Simulation summary

r2SCAN molecular dynamics predicts that one impact of a neutral 50 eV Ar atom on β-Si3N4(0001), bare and reconstructed (incident at 30° from the normal, on a line that passes 0.99 Å from N 1.7 Å below the top and 1.98 Å from Si 1.9 Å below the top, slab at 0 K) (remark: not checked against measurements; one trajectory, not a mean) has a kinetic energy of the reflected Ar of 4.96 eV, a share of its energy that the reflected Ar keeps of 9.9 %, an exit angle of the reflected Ar (from the normal) of 13 degrees and a scattering angle of the reflected Ar (from its incident direction) of 149 degrees.

r2SCAN molecular dynamics gives one impact of a neutral 50 eV Ar atom on p(2×2) asymmetric-dimer model of clean Ge(100) (incident along the normal, on a line that passes 0.78 Å from Ge 3.0 Å below the top and 1.28 Å from Ge 4.4 Å below the top, slab at 0 K) (remark: not checked against measurements; one trajectory, not a mean) a kinetic energy of the reflected Ar of 0.85 eV, a share of its energy that the reflected Ar keeps of 1.7 %, an exit angle of the reflected Ar (from the normal) of 7 degrees and a scattering angle of the reflected Ar (from its incident direction) of 173 degrees.

r2SCAN molecular dynamics predicts that one impact of a neutral 35 eV Ar atom on bare TiN(100) (incident along the normal, aimed at a point 0.1 Å from the middle of the widest gap between the top atoms, on a line that passes 1.40 Å from N at the top and 1.58 Å from N at the top, slab at 0 K) (remark: not checked against measurements; one trajectory, not a mean) has a kinetic energy of the reflected Ar of 6.84 eV, a share of its energy that the reflected Ar keeps of 19.5 %, an exit angle of the reflected Ar (from the normal) of 4 degrees and a scattering angle of the reflected Ar (from its incident direction) of 176 degrees.

r2SCAN molecular dynamics predicts that one impact of a neutral 35 eV Ar atom on clean Si(100)-p(2×2) (buckled dimers) + 10.2 Cl/nm² (incident along the normal, aimed at a point 0.1 Å from the middle of the widest gap between the top atoms, on a line that passes 0.29 Å from Cl 1.1 Å below the top and 0.60 Å from Si 3.0 Å below the top, slab at 0 K) (remark: not checked against measurements; one trajectory, not a mean) has a kinetic energy of the reflected Ar of 0.51 eV, a share of its energy that the reflected Ar keeps of 1.5 %, an exit angle of the reflected Ar (from the normal) of 35 degrees and a scattering angle of the reflected Ar (from its incident direction) of 145 degrees.